First-principles data

With optB88-vdW//rev-vdW-DF2, we obtain for the reaction HCOOH* → HCOO* + H* on Ru(10-15) precovered with 5.9 C2H5 per nm² (1.35 nm² cell) (remark: the same calculation in rev-vdW-DF2 missed its lab check on clean surfaces' barriers; the layer rearranges into a lower form than its reference; the layer rearranges into a higher form than its reference, and a lower one may exist; the layer has a lower arrangement that the search missed; the search may have missed a lower arrangement of the layer) a reverse activation barrier from the separately adsorbed products of 1.31 eV. Calculations on the reaction BH3* → BH2* + H* on Mo(110) precovered with 10.7 O per nm² (1.12 nm² cell) with optB88-vdW//rev-vdW-DF2 (remark: the same calculation in rev-vdW-DF2 missed its lab check on clean surfaces' barriers; the layer rearranges into a higher form than its reference, and a lower one may exist; the layer rearranges into a lower form than its reference; the layer has a lower arrangement that the search missed) yield a reverse activation barrier from the separately adsorbed products of 0.31 eV. Calculations on the reaction Si2H6* → 2 SiH3* on Si-terminated NbSi2(10-12) precovered with 7.8 CH3O per nm² (1.53 nm² cell) with optB88-vdW//rev-vdW-DF2 (remark: the same calculation in rev-vdW-DF2 missed its lab check on clean surfaces' barriers; the surface itself rearranges; the layer rearranges into a higher form than its reference, and a lower one may exist; the barrier may be too low, as DFT didn't follow the whole path) yield a reverse activation barrier from the separately adsorbed products of 2.21 eV. With optB88-vdW//rev-vdW-DF2, we obtain for the reaction SiH3CH3* → CH3* + SiH3* on Si-terminated Mo3Si(110) precovered with 7.4 CH3 per nm² (1.35 nm² cell) (remark: the same calculation in rev-vdW-DF2 missed its lab check on clean surfaces' barriers; the layer rearranges into a lower form than its reference; the layer has a lower arrangement that the search missed; the layer rearranges into a higher form than its reference, and a lower one may exist) a reverse activation barrier from the separately adsorbed products of 0.33 eV.